| Crystal | Symmetry | Case | Method | Remark | ω_max(Γ) [cm-1] |
|---|---|---|---|---|---|
| In₂Ni | #225 | biaxially strained by -1% in the (001) plane | WC | without LO-TO splitting | 178 |
| antifluorite Li₂Te | - | biaxially strained by -0.5% in the (001) plane | SevenNet-0 (machine-learned potential) | without LO-TO splitting | 243 |
| Zr2SiGeO8 | I-4m2 | +2% biaxial strain in the (110) plane, other dimensions held | PBEsol | without LO-TO splitting | 902 |
| Al2Sn2Se3S | Fmm2 | -1.5% uniaxial strain along [010] | PBEsol | without LO-TO splitting | 437 |